DFT-r2SCAN run on SrNbO3 in Pnma finished: ratio of the second-greatest to the greatest of the three principal plasma energies = 1, redness a* less yellowness b* = -25
DFT-r2SCAN run on LuN6 in P63/m, hexagonal finished: ratio of the second-greatest to the greatest of the three principal plasma energies = 0.43